Computed values

- NbSe8W3 (space group Pmm2): DFT (LDA) (remark: doubtful: it includes the strain energy of another functional's geometry) formation enthalpy -0.66 eV per atom
- baddeleyite (zirconium dioxide), (0 1 0) facet, d_slab = 10.4 Å: DFT (PBE) electron affinity 1.61 eV; vs lab value: ZrO2 (phase not stated): electron affinity 2.4 eV
- zinc-blende aluminum arsenide, (1 1 0) facet, d_slab = 10.1 Å: LAK (remark: doubtful: it includes the strain energy of another functional's geometry) surface energy γ 0.90 J m⁻²
- IrCo6 (space group C2/m), (100) surface, 12.4 Å film: DFT (PBE) DOS near EF (about ±0.2 eV) 1.150 states/eV per atom, spin polarisation in the vicinity of the Fermi level -59.62 %, largest atomic spin magnetic moment 1.824 μB